| Crystal | Space group | System | Method | Remark | Result |
|---|---|---|---|---|---|
| MgCuP2O7 | C2/c, no. 15 | - | PBEsol | - | E_f -2.15 eV atom⁻¹ |
| Sn3Ga3Nb10 | P1, no. 1 | V_Nb⁰ center (next to 1 Ga, 2 Nb and 3 Sn), 32-atom simulation cell, with respect to the elemental phases | PET-MAD-S 1.6 (machine-learned potential) | - | formation enthalpy 1.97 eV |
| ordered Ba0.5Sr0.5Zn | R3m, no. 160 | - | PBEsol | - | cell parameter a 4.525 Å; lattice parameter c 23.69 Å |
| Zn2Sr2Sb2O | P6_3/mmc, no. 194 | V_Sr⁰ center (6-fold site), 42-atom simulation cell, with respect to the elemental phases | PBEsol+D3 | doubtful: it includes the strain energy of another functional's geometry | formation enthalpy 4.58 eV |
| SnPdSe2 | - | thin (11-20)-oriented layer, ~8 Å thick, indexed on the ordered crystal's axes, outermost Sn replaced by Pb | mBEEF | - | work function 4.36 eV |
| Mg2GeSe4 | I-42m, no. 121 | (101) surface plane, 15.7 Å thick | HSE06 | - | nearest-neighbor distance averaged over all atoms 2.404 Å; extent of the slab's atomic coordinates along the surface normal 14.53 Å; shortest interatomic distance 2.290 Å |
| In6Ga2TeSe7 | - | Hg substituting for In (site 3 of 6) in a sheet, 1 in 12 | PBEsol | - | ionization potential (IP) 5.60 eV |
| ZrCoPt2 | I4/mmm | neutral Pt-on-Co antisite, 36-atom cell | PBEsol+DMFT | - | highest long-lived on-site d-electron moment in the paramagnetic (PM) phase 1.275 μB; highest instantaneous on-site magnetic moment of the d electrons 1.728 μB |
| ordered K2.5Li0.5As | R-3m, no. 166 | - | HSE06 | - | computed bandgap energy 1.04 eV |
| Sb2OSSe | C2/m | sheet, 1 layer | HISS+SOC | - | electron affinity (EA) 3.24 eV |
| Pd3PtMg2 | Cmmm, no. 65 | B_i⁰ center, 36-atom host supercell | r2SCAN | - | maximum host-atom displacement 0.338 Å |
| ScZr2P | Cmcm | - | PET-MAD-S 1.6 (machine-learned potential) | - | lowest q = 0 optical phonon frequency ν_opt (minus sign if imaginary) 105.6 1/cm |
| ZrTi4Ir | C2/m | - | r²SCAN+SOC | - | density of states within about 0.2 eV of the Fermi energy 0.980 states/eV per atom |
| titanium disilicide (TiSi2) | P3_212, no. 153 | Zn_Ti center, substituted fraction x = 1/9 | HISS+SOC | doubtful: the average over energy may be far from the value at the Fermi level itself, and can even change the other way | density of states within about 0.4 eV of the Fermi energy 0.266 states/eV per atom |
| Cd3SeTe2 | Cc, no. 9 | (010) surface plane, 13.5 Å thick | HISS | doubtful: it includes the strain energy of another functional's geometry | surface energy 0.31 J/m2 |
| CrLaAs2 | - | thin (11-20)-oriented layer, ~8 Å thick, indexed on the ordered crystal's axes, outermost La replaced by Y | HSE06 | - | work function 3.78 eV |
| SnNi6Se2 | Cm, no. 8 | - | SOGGA | - | density of states within about 0.4 eV of the Fermi energy 0.738 states/eV per atom |
| TiHfPb2O6 | Cm, no. 8 | V_O⁰ center (site 1 of 4), 30-atom host supercell | HSE06 | - | computed max. energy gap near EF 1.917 eV; computed E_LUMO − E_HOMO 1.435 eV |
| SnZn2Ru4Ge | P4/mmm, no. 123 | Zn_Ge⁰ center, 32-atom host supercell | BEEF-vdW | - | density of states within about 0.4 eV of the Fermi energy 0.993 states/eV per atom |
| ZnMgCd2Y4As4O4 | I-42m, no. 121 | - | PBEsol | doubtful | one-third of the trace of the high-frequency dielectric tensor 10.37; direction-averaged n(0) 3.220 |
| Al9Hf2Sc | P4/mmm, no. 123 | V_Al⁰ center (site 4 of 4), 24-atom host supercell | r2SCAN | - | density of states within about 0.4 eV of the Fermi energy 0.341 states/eV per atom |
| Ag9GaSn17 | I4mm | - | optPBE-vdW | - | density of states within about 0.4 eV of the Fermi energy 0.394 states/eV per atom |
| CdSn7O8 | Amm2 | neutral Sn vacancy (site 3 of 5), 32-atom cell | r²SCAN+D3(BJ) | - | computed E_LUMO − E_HOMO 0.000 eV; computed max. energy gap near EF 0.203 eV |
| Pt4Cu | R-3m | (10-11) surface, 9.4 Å film | PBEsol | - | surface energy 2.18 J/m2 |
| ScHf2Zr4 | R-3m | (11-20) surface, 6.4 Å film | PET-OMAD-S (machine-learned potential) | - | surface energy 1.73 J/m2 |
| Mg2Ga5 | I4/mmm | neutral Mg vacancy, 28-atom cell | r2SCAN | - | density of states within about 0.4 eV of the Fermi energy 0.285 states/eV per atom |
| CrScO4 | Cmcm, no. 63 | - | r²SCAN+rVV10 | - | density of states within about 0.4 eV of the Fermi energy 0.354 states/eV per atom; spin polarization around the Fermi energy 99.98 %; maximum local spin moment 0.850 μB |
| γ''-iron mononitride | - | - | vdW-DF3-opt2 | - | density of states within about 0.4 eV of the Fermi energy 0.700 states/eV per atom |
| RuLi3Na2O4 | C2, no. 5 | - | HSE06 | - | mass density 3.297 g/cm³; nearest-neighbor distance averaged over all atoms 1.989 Å; cell parameter a 4.990 Å; cell length b 9.687 Å; lattice parameter c 4.982 Å; ∠(a, c) of the conventional cell 104.2 deg |
| IrTe5 | C2/m, no. 12 | (010) surface plane, 10.2 Å thick | HSE06 | - | work function 4.90 eV |
| NiSrSi3 | I4mm, no. 107 | - | HSE06 | doubtful: it includes the strain energy of another functional's geometry | E_f -0.43 eV atom⁻¹ |
| Hf6Al2N | Fm-3m | (111) surface, 5.0 Å film | PBEsol | - | surface energy 1.96 J/m2 |